First-principles data

r2SCAN gives substitutional Ta on the Si site at the interstitial-type Frank partial dislocation in cubic silicon (Si) [Fd-3m, no. 227] (Burgers vector 1/3⟨111⟩, line along ⟨110⟩, fault plane (111), core structure: 5/7 ring, with every atom fourfold, one defect per 15.4 Å of line) a distance from Ta to its nearest atom (in the bulk, charge 0) of 2.50 Å, a Löwdin charge of Ta (in the bulk, charge 0) of 0.65 e, a Hirshfeld moment of Ta (in the bulk, charge 0) of 0.65 μB and a relaxation volume (in the bulk, charge 0) of 9.9 Å³.